Calculated properties

GGA-PBEsol predicts that Ge$_\text{Ga}$ (site 2 of 4) in Ga$_2$InN$_3$ (P3m1, No. 156) (1-in-12 replacement) (remark: doubtful) has a substitution energy E$_{sub}$ of 1.4 eV.
PET-MAD-S 1.6 (machine-learned potential) gives a sheet of GaSTeTl (R3m, No. 160) (4-layer) (remark: doubtful: it includes the strain energy of another functional's geometry) a cleavage energy of 0.1 J/m^2.